BaSr2PbO5 (P-42m)
functional: MS1
remark: doubtful: the cell and its end members may not have kept one structure
Ba3PbO5–Sr3PbO5 mixing energy (P-43m endmembers as reference): 4.015 meV atom⁻¹